First-principles data

Cd3Hg3S2Se4 (P1)
functional: optB88-vdW
mixing enthalpy with respect to Cc Cd3SSe2 and Cc Hg3SSe2: 2.957 meV/atom